* ordered Hf<sub>0.5</sub>Zr<sub>0.5</sub>O<sub>2</sub> (Pc, #7), F<sub>O</sub>–H<sub>i</sub> center, O position, neighbour shell 1 Hf + 2 Zr averaging 2.11 Å, spin moment 0 μB at q = 0, 1 μB at q = -1: DFT-HSE06 (remark: one charge is never the lowest (negative U); the host also self-traps holes; such values missed their lab check) emission width at 0 K (hole capture at charge -1) 0.45 eV